First-principles data

Calculations on trigonal Hf3Ti2Se7Te3 (P3m1, no. 156) with SCAN+rVV10 yield a heat of formation of -1.20 eV/atom.